Calculated properties

compound & space group & case & method & remark & initial-state Si 2p BE shift vs. pristine bulk (one atom, 4.0 Å from defect center) [eV] & initial-state Si 2p BE shift vs. pristine bulk (one atom, 4.1 Å from defect center) [eV] \\
\hline
α-quartz silica & #154 & complex of a Cu interstitial and Al at the Si position (Cu$_\text{i}$–Al$_\text{Si}$), charge 0 & r2SCAN & such values missed their lab check & 0.47 & 0.56 \\